First-principles data

CaHfS3 [R-3]
functional: HSE12
calculated minimum direct band gap: 3.732 eV
median energy of optical transitions: 6.952 eV